{"formula": "α-cristobalite SiO2(101) with 4.9 single silanols per nm²", "case": "Cl atom (in CH3Cl3Ta; bonded to Ta; accepting an H bond from O; one of 3 alike) of the adsorbed product of the step O-TaCl4* + AlMe3 → O-TaMeCl3* + AlMe2Cl (earlier: TaCl5 binds at O-H and loses Cl as HCl), coverage 0.61 per nm²", "xc": "r2SCAN ΔSCF on r2SCAN+rVV10 geometries", "remark": "its lab check passed, but had no case like this; the product may have lower forms", "Cl 2p3/2 core ionization energy (relative to the vacuum level of the surface with no adsorbate, calibrated using one experimental peak) [eV]": 204.97}